Calculated properties

Within r²SCAN+rVV10, the reaction Si-H + CH3OH → Si-OCH3 + H2 of one molecule with one Si-H bond in amorphous hydrogenated silicon carbide (a-SiC:H) containing 42 at.% hydrogen (Si40C44H60 model) (at one 1.5 Å bond picked for a low transition state and for a low product, with the attacked Si bonded to 1 H and 3 C, and the leaving H to 1 Si, before the molecule comes) (remark: the glass is a bond-switching model) is found to have a q_Bader(attacked Si) of 2.70 e and a Bader charge of the leaving hydrogen of -0.67 e.